Calculated properties

zinc thioaluminate (ZnAl2S4) (P-3m1, No. 164) by r2SCAN+D3(BJ) -> hole mass (harmonic mean over directions) 0.556 m_e
Mg3ZnSTe3 (R3m, No. 160) by r2SCAN meta-GGA -> hole mass (harmonic mean over directions) 0.393 m_e, median energy of the optical transitions 5.586 eV
Ca2ZrSnS6 (P2_1/c, No. 14), ε_biax = +0.8% in the (001) plane by DFT (PBEsol) -> hole mass (harmonic mean over directions) 0.543 m_e, energy relative to the unstrained cell 1.063 meV/atom, mean in-plane stress, positive in tension 1.052 GPa
PbLiSeF (P4/nmm, No. 129) by r2SCAN-L -> hole mass (harmonic mean over directions) 0.817 m_e
HfZrPtS6 (Cm) by r2SCAN meta-GGA -> hole mass (harmonic mean over directions) 0.707 m_e
Li3AgCl4 (R3m, No. 160) by r2SCAN meta-GGA -> hole mass (harmonic mean over directions) 2.759 m_e
C6H7NO3 (P2_1/m, No. 11), pressure: 1.5 GPa by rVV10 (remark: doubtful) -> hole mass (harmonic mean over directions) 2.273 m_e
ScGaN2 (P-3m1, No. 164), same cell size and shape as InGaN2 by DFT (PBEsol) -> hole mass (harmonic mean over directions) 0.546 m_e, median energy of the optical transitions 4.680 eV